compound	space group	case	method	strain normal to the (0001) plane [%]
hexagonal InVP₂Br₂	P6̄m2	ε_biax = -1% in the (0001) plane	PBE+D3(BJ)	0.236
Sc$_{2}$GaN$_{3}$	P-3m1, #164	(0001) biaxial strain, ε = -0.75%	PBE	0.331
TiSiC$_{2}$	P3m1, #156	(0001) biaxial strain, ε = +1%	PBEsol	-0.602
Ru$_{2}$Cu$_{3}$	R-3m, #166	(0001) biaxial strain, ε = -1.5%	PBEsol	1.054
Hf$_{2}$Ti$_{2}$NbN$_{5}$	R3m, #160	(0001) biaxial strain, ε = +1%	PBE	-0.871
GaAl$_{4}$As$_{4}$Sb	R3m, #160	(0001) biaxial strain, ε = -2.4%	PBE	1.186
Ag$_{7}$In$_{3}$	P3m1, #156	(0001) biaxial strain, ε = -1.5%	PBE+D3(BJ)	1.374
Pb$_{2}$GeS$_{3}$	P-3m1, #164	(0001) biaxial strain, ε = +2.4%	PBEsol	-2.367
SnTiS$_{2}$Se$_{2}$	P3m1, #156	(0001) biaxial strain, ε = -1%	rVV10	0.806
Cu3Zn2	R-3m	+4.5% biaxial strain in the (0001) plane	PBE	-3.969
Co$_{3}$NiGeSi$_{3}$	R3, #146	(0001) biaxial strain, ε = -2%	PBEsol	1.719
CV$_{2}$	P-3m1, #164	(0001) biaxial strain, ε = +1.5%	PBEsol	-0.672
TiSn$_{3}$S$_{4}$Te$_{4}$	R3m, #160	(0001) biaxial strain, ε = -2.4%	PBEsol	1.283
hexagonal Gd$_{2}$O$_{3}$	P-3m1, #164	(0001) biaxial strain, ε = -0.5%	PBEsol	0.560
Eu$_{2}$SeTe	R-3m, #166	(0001) biaxial strain, ε = -1.6%	PBE	1.323
Pt$_{4}$GeV	P-6m2, #187	(0001) biaxial strain, ε = +2.4%	r2SCAN	-1.964
Au$_{2}$In$_{3}$Sb	R3m, #160	(0001) biaxial strain, ε = -2.25%	PBEsol	3.356
WMoSSe$_{3}$	P3m1, #156	(0001) biaxial strain, ε = +1%	PBE+D3(BJ)	-0.372
Sc$_{3}$In$_{2}$N$_{5}$	R-3m, #166	(0001) biaxial strain, ε = +2.4%	PBEsol	-1.306
HfSiC2	R3m	+2.25% biaxial strain in the (0001) plane	PBE	-1.188
CdZn$_{2}$S$_{3}$	P3m1, #156	(0001) biaxial strain, ε = +1.6%	PBEsol	-1.122
BaGeF$_{6}$	R-3m, #166	(0001) biaxial strain, ε = +1.6%	PBE	-0.808
AuIn2Sn2Sb	R3m	-1.2% biaxial strain in the (0001) plane	r2SCAN	0.854
R8 Ge	-	(0001) biaxial strain, ε = +1%	PBE	-0.612
hexagonal NbWTe₄	P6̄m2	ε_biax = -1% in the (0001) plane	rev-vdW-DF2	0.790
Hf$_{2}$Ti$_{2}$AlN$_{3}$	P6$_{3}$/mmc, #194	(0001) biaxial strain, ε = +1%	r2SCAN	-0.704
YSc$_{5}$N$_{6}$	P-3m1, #164	(0001) biaxial strain, ε = -2.4%	PBEsol	1.135
1T-HfS$_{2}$	-	(0001) biaxial strain, ε = -2%	PBE+D3(BJ)	0.697
Si$_{3}$C$_{2}$	R3m, #160	(0001) biaxial strain, ε = -4.5%	rev-vdW-DF2	2.370
hexagonal WC	P-6m2, #187	(0001) biaxial strain, ε = +1.5%	PBE	-0.519
Ta$_{2}$NbMoCo$_{8}$	P3m1, #156	(0001) biaxial strain, ε = +1.6%	PBE	-1.190
RuNi	R-3m, #166	(0001) biaxial strain, ε = +1%	PBE	-0.590